O vacancy decorated with 2 H near the interface of amorphous SiO2 on amorphous InGaZnO4 (model no. 2), 1.7 Å into the amorphous SiO2 from interface 1 | HISS (remark: one site in one model; not checked against measurements) | binding energy of 2 H relative to free atoms (positive = bound), in charge state 0 before and after: 6.58 eV | −ΔE for the capture of 2 free H atoms, E_F at the CBM of a-InGaZnO4: 6.58 eV
an O vacancy with added 2 H near the interface of amorphous Al2O3 on amorphous InGa3Zn2O8, 0.8 Å into the amorphous InGa3Zn2O8 from interface 2 | HSE06 (remark: one site in one model; a lower structure may be missing; an unsure charge correction; not checked against measurements) | binding energy of 2 H relative to free atoms (positive = bound), in charge state +2 before and after: 4.88 eV
oxygen vacancy with 2 incorporated hydrogen atoms near the interface of amorphous HfO2 on amorphous InGaZn4O7, 5.4 Å into the amorphous HfO2 from interface 1 | r2SCAN (remark: one site in one model; the defect moves or rebonds away from this site; a lower structure may be missing; the passivant doesn't stay bonded at the defect; not checked against measurements) | passivation energy gain relative to 2 free H atoms (positive = bound), for the Fermi level at E_V in a-InGaZn4O7: 8.63 eV | total energy gain from adding 2 free H atoms, with the Fermi level in the middle of the gap of amorphous InGaZn4O7: 7.31 eV | −ΔE for the capture of 2 free H atoms, E_F at the CBM of a-InGaZn4O7: 5.99 eV